crystal & case & theory & remark & shortest interfacial N-Al bond, adsorbate N to substrate Al [Å] & shortest hydrogen bond donated by surface O-H groups, H···N distance [Å] & largest-magnitude change in N-H bond length on adsorption (signed) [Å] \\
\hline
NH$_2$ on α-Al$_2$O$_3$(0001) after chlorination, with terminal Cl at 5.1/nm² and bridging OH at 5.1/nm² & molecularly adsorbed at 0.73 per nm² & r²SCAN+rVV10 & at best metastable, as a reacted form is lower in r2SCAN+rVV10 & 2.06 & 1.63 & -0.007 \\